rev-vdW-DF2 predicts that *CH<sub>2</sub>C(O)CHC(CH)O + *O → *CH<sub>2</sub>C(O)CHC(C)O + *OH on Ru(10-11) has a C-H bond length in the transition state (breaking bond) of 1.40 Å, a H–O distance in the transition state, forming bond of 1.20 Å, a modulus of the imaginary harmonic frequency of the transition structure on a rigid slab of 1353 cm^-1, a net atomic Bader charges summed over the adsorbate in the transition state of -2.00 e and a ZPE correction to E<sub>a</sub>,fwd of -0.12 eV.
rev-vdW-DF2 gives *CH<sub>3</sub>CH<sub>2</sub>C(O)CHCHC + *O → *CH<sub>3</sub>CHC(O)CHCHC + *OH on Rh(211) a C-H bond length in the transition state (breaking bond) of 1.45 Å, a H–O distance in the transition state, forming bond of 1.21 Å, a modulus of the imaginary harmonic frequency of the transition structure on a rigid slab of 1298 cm^-1, a net atomic Bader charges summed over the adsorbate in the transition state of -1.27 e and a ZPE correction to E<sub>a</sub>,fwd of -0.18 eV.
rev-vdW-DF2 gives the reaction Ir(Cp)* → Ir(cyclo[CCHCHCHCH])* + H* on Ir(111) a C-H bond length in the transition state (breaking bond) of 1.38 Å, a modulus of the imaginary harmonic frequency of the transition structure on a rigid slab of 535 cm^-1, a net atomic Bader charges summed over the adsorbate in the transition state of 0.19 e and a ZPE correction to E<sub>a</sub>,fwd of -0.16 eV.
rev-vdW-DF2 gives the reaction CH<sub>4</sub>* → CH<sub>3</sub>* + H* on Mo(110) precovered with 7.1 CH<sub>3</sub> per nm² (1.12 nm² cell) (remark: the layer rearranges into a higher form than its reference, and a lower one may exist) a C-H bond length in the transition state (breaking bond) of 1.50 Å, a modulus of the imaginary harmonic frequency of the transition structure on a rigid slab of 1044 cm^-1, a net atomic Bader charges summed over the adsorbate in the transition state of -0.40 e and a ZPE correction to E<sub>a</sub>,fwd of -0.12 eV.
rev-vdW-DF2 predicts that loss of one H atom from adsorbed CH<sub>3</sub>CHCH to the surface, forming CH<sub>3</sub>CCH* and H*, on Al-terminated CuAl<sub>2</sub>(001) (θ phase) has a C-H bond length in the transition state (breaking bond) of 1.76 Å, a modulus of the imaginary harmonic frequency of the transition structure on a rigid slab of 635 cm^-1, a net atomic Bader charges summed over the adsorbate in the transition state of -2.24 e and a ZPE correction to E<sub>a</sub>,fwd of -0.16 eV.